Simulation summary

the reaction Ti(CH3)2* → Ti(CH3)* + CH3* on Si-terminated C49-TiSi2(021) (axes a < c < b) / harmonic transition-state theory on RPBE//rev-vdW-DF2 (remark: the path may not begin at the reactant's pose; DFT didn't follow the whole path) / log10 of the reverse rate coefficient in s⁻¹ per surface site at 300 °C, for unit coverages of the reacting species: 6.8
reaction HI* → H* + I* on Al/Ni-terminated NiAl(110) precovered with 10.7 O per nm², periodic surface cell of 0.94 square nanometres / harmonic transition-state theory on RPBE//rev-vdW-DF2 (remark: the surface itself rearranges; the saddle is mainly another motion than the bond's breaking) / log10 of the reverse rate coefficient in s⁻¹ per surface site at 300 °C, for unit coverages of the reacting species: 4.3